Simulation summary

MS2 gives AgWZr (P4/nmm, No. 129) (remark: doubtful: it relaxed to a cell whose proportions differ from the given one's by over 8%) a V/N of 18.3 Å³ per atom.